Calculated properties

Formula; Symmetry; Theory; Result
Yb2Mn12P7; P-6; r2SCAN meta-GGA; magnetization M 0.0 μ_B/atom
Y6Pd5Au; Immm; r2SCAN meta-GGA; "reflectance (λ = 450 nm) 32 %; reflectance (λ = 550 nm) 47 %; reflectance (λ = 633 nm) 59 %; reflectance (λ = 650 nm) 58 %"
ordered YTe0.5Se0.5; R3m; r2SCAN+rVV10; computed fundamental gap including spin–orbit effects 0.00 eV
Y2O2Se (yttrium oxyselenide); I4/mmm; r2SCAN meta-GGA; m_n* parallel to the (001) plane 1.9 m_e